Computed values

Calculations on the gas-phase dissociative ionization e⁻ + AsCl2Br → AsCl2 + Br⁺ + 2 e⁻ with B2GP-PLYP-D3(BJ)//ωB97X-D3(BJ) (remark: not checked against measurements) yield a thermochemical reaction threshold ΔE(0 K) of 14.23 eV.
Calculations on the ionizing electron–W(CO)(NO) collision producing W(NO) + CO⁺ + 2e in the gas phase with ωB97M-V//ωB97X-D3(BJ) (remark: not checked against measurements; a ground state's spin is unsure; spin-contaminated) yield a thermochemical reaction threshold ΔE(0 K) of 15.65 eV.
With CCSD(T)//ωB97X-D3(BJ), we obtain for the ionizing electron–MoH(CO) collision producing MoH + CO⁺ + 2e in the gas phase (remark: not checked against measurements) a thermochemical reaction threshold ΔE(0 K) of 14.84 eV.
Calculations on the gas-phase ion-pair formation e⁻ + SeO2 → SeO⁺ + O⁻ + e⁻ with r²SCAN-D4//ωB97X-D3(BJ) (remark: not checked against measurements) yield a thermochemical reaction threshold ΔE(0 K) of 12.79 eV.
With B2GP-PLYP-D3(BJ)//ωB97X-D3(BJ), we obtain for I atom elimination from RhI2 upon gas-phase electron capture to leave the RhI⁻ anion (remark: not checked against measurements; a ground state's spin is unsure) a thermochemical reaction threshold ΔE(0 K) of 0.17 eV.
With B2GP-PLYP-D3(BJ)//ωB97X-D3(BJ), we obtain for the gas-phase dissociative electron attachment e⁻ + Pd(allyl) → Pd⁻ + allyl (remark: not checked against measurements) a thermochemical reaction threshold ΔE(0 K) of 1.32 eV.
Calculations on Cl atom elimination from HfCl3(O2CH) upon gas-phase electron capture to leave the HfCl2(O2CH)⁻ anion with B2GP-PLYP-D3(BJ)//ωB97X-D3(BJ) (remark: not checked against measurements) yield a thermochemical reaction threshold ΔE(0 K) of 4.02 eV.
Calculations on the gas-phase dissociative electron attachment e⁻ + SnH3Me → SnH2Me + H⁻ with PBE0-D3(BJ)//ωB97X-D3(BJ) (remark: not checked against measurements) yield a thermochemical reaction threshold ΔE(0 K) of 2.53 eV.